Simulation summary

## BaHfFe2Si2 (P4mm)
r2SCAN+rVV10 results
remark: doubtful: it includes the strain energy of another functional's geometry
formation energy: -0.2 eV/atom

## ScBa2NbO6 (P4/mmm)
PBE results
formation energy: -3.1 eV/atom

## orthorhombic La₂Ru₆InSi₃ (No. 25)
PBE results
remark: doubtful: it includes the strain energy of another functional's geometry
formation energy: -0.4 eV/atom

## cubic HfV₃N₄ (No. 221)
PET-OMAD-S (machine-learned potential) results
formation energy: -1.3 eV/atom

## CsKNO8Cl (I-4m2)
SevenNet-0 (machine-learned potential) results
formation energy: -0.5 eV/atom

## SrCaTi2O6 (P4/mmm)
SevenNet-l3i5 (machine-learned potential) results
formation energy: -3.1 eV/atom

## Cs2CuPBr6 (P4/mmm)
r2SCAN results
formation energy: -1.1 eV/atom

## trigonal Sn₃N₄ (No. 159)
PBE results
remark: doubtful: it includes the strain energy of another functional's geometry
formation energy: 0.4 eV/atom

## trigonal ordered Sn₀.₅Si₁.₅GeC (No. 156)
optB88-vdW results
remark: doubtful: it includes the strain energy of another functional's geometry
formation energy: 0.4 eV/atom

## PbNbO3 (Pm-3m)
r2SCAN results
remark: doubtful: it includes the strain energy of another functional's geometry
formation energy: -2.2 eV/atom

## L12 Cu₃Ag (No. 221)
PBEsol results
formation energy: 0.1 eV/atom

## HgZn2SeTe2 (P3m1)
r2SCAN results
formation energy: -0.5 eV/atom

## trigonal Ge₂SbAuTe₅ (No. 156)
LDA results
formation energy: 0.0 eV/atom

## tetragonal Be₁₂Cr (No. 139)
PET-OMat-S (machine-learned potential) results
formation energy: -0.1 eV/atom

## tetragonal RuCoPt₂Si₈ (No. 99)
PBEsol results
formation energy: -0.5 eV/atom

## Mg6O4SeS (P-3m1)
PBEsol results
formation energy: -2.1 eV/atom

## tetragonal KNaInHg (No. 129)
PBE results
formation energy: -0.1 eV/atom

## MnRhSi (Pnma)
PBE results
formation energy: -0.6 eV/atom

## orthorhombic Ti₂NF₂Br (No. 47)
LDA results
remark: doubtful: it includes the strain energy of another functional's geometry
formation energy: -2.5 eV/atom

## tetragonal SrFe₂ZrO₆ (No. 123)
PBEsol results
formation energy: -2.1 eV/atom

## hexagonal SnC (No. 186)
WC results
remark: doubtful: it includes the strain energy of another functional's geometry
formation energy: 0.8 eV/atom

## orthorhombic SbNbO₄ (No. 52)
SevenNet-0 (machine-learned potential) results
formation energy: -2.1 eV/atom

## Al3Nb3N8 (P-6)
r2SCAN results
remark: doubtful: it includes the strain energy of another functional's geometry
formation energy: -1.2 eV/atom

## monoclinic ScAl₃O₆ (No. 8)
PBEsol results
formation energy: -3.1 eV/atom